{"compound": "GeCl4 on α-cristobalite SiO2(101) with 2.4 trimethylsiloxy and 2.4 OH groups per nm²", "system": "not dissociated, surface concentration 0.61E14 cm-2", "method": "r²SCAN+rVV10", "remark": "not checked against measurements; distant slab atoms move, so it may depend on the cell's size; one of several forms of this termination", "adsorption energy, negative when adsorption is favourable [eV]": -0.39}